Calculated properties

PBEsol on r²SCAN+rVV10 geometries predicts that a free-standing (-111) film of 6 cation layers cut from monoclinic (P21/c) ZrO2 (bare, doped with 1 Ge for Zr per 44 Å² cell, dopants in the second cation layer) (remark: the same calculation in r2SCAN+rVV10 missed its lab check) has a segregation energy from the film's middle (negative if favorable) of -0.042 eV per Ge.